formula; symmetry; system; functional; remark; result; measured
Mg3ICl5; #157; -; r2SCAN+D3(BJ); -; "shear modulus (Hill average) 10.59 GPa; Young's modulus (Hill average) 26.95 GPa; energy of mixing from MgI2 and MgCl2 in the P-3m1 structure 23.02 meV/atom; Poisson's ratio (Hill average) 0.273"; -
NiSe; #129; ultrathin sheet, 4-layer slab; PBE+D3(BJ); -; "mean distance to the nearest neighbour 2.353 Å; height between the outermost atoms 18.54 Å; mean spacing of the layers 5.169 Å"; -
MgCdZn2O4; #156; oxygen-site nitrogen (N(O)) (next to 4 Zn), 1 of 16 replaced; GGA-PBE; -; substitution energy 4.50 eV; -
W4SeTe7; Pm; Cr substituting for W (site 3 of 4), 25% Cr; rVV10; doubtful; "lattice constant a 6.157 Å; lattice constant b 3.550 Å; lattice constant c 14.05 Å; mean distance from the doped site to its 6 nearest neighbours 2.655 Å; change in volume per atom -1.558 %"; -
WTiO4 (100) surface; #119; 3.9 Å slab; r²SCAN; -; density of states within about 0.2 eV of the Fermi level 0.441 states/eV per atom; -
Hf2Ta3Nb3C8; P1; neutral Hf-on-Nb antisite (site 1 of 3), 32-atom cell, from the pure elements; r²SCAN; -; formation energy -0.92 eV; -
2H-SnS2; P-3m1; sheet, 4 layers; PBE+D3(BJ); -; calculated band gap 1.43 eV; SnS2 (P-3m1): band gap 2.27 eV (monolayer)
Ga2SbBi (11-20) surface; #160; 6.7 Å slab; PET-OMAD-S (machine-learned potential); -; surface energy 0.43 J/m2; -
Ga3Te4; #227; -; GGA-PBE; -; Poisson's ratio (Hill average) 0.378; -
CuPt-type In0.5Al0.5P (11-20) surface; -; 6.0 Å slab; AM05; doubtful: it includes the strain energy of another functional's geometry; surface energy 0.81 J/m2; -
YScN2; P4/nmm; (100) surface, 10.1 Å film; vdW-DF-cx; doubtful: it includes the strain energy of another functional's geometry; surface energy 2.48 J/m2; -
Bi2OS2; -; sulfur-site phosphorus (P(S)) (1-fold site) in a sheet, with 12.5% phosphorus; r²SCAN; -; "height between the outermost atoms 11.27 Å; mean distance from the doped site to its nearest neighbour 2.570 Å; change in area per atom -0.882 %"; -
HfZrSi2O8; I-4m2; neutral Hf-on-Si antisite (site 2 of 2), 36-atom cell; GGA-PBE; -; "calculated widest gap near the Fermi level 4.660 eV; calculated gap between filled and empty levels 4.660 eV"; -
NaCrSe2; R-3m; (11-20) surface, 7.6 Å film; revPBE; -; magnetic moment 0.75 μB/atom; -
purple plague (Al2Au); Fm-3m; -; LDA (VWN); -; density of states within about 0.4 eV of the Fermi level 0.298 states/eV per atom; -
Cs2LiLaCl6; #139; -; PET-OMat-S (machine-learned potential); -; volume 31.9 Å³/atom; -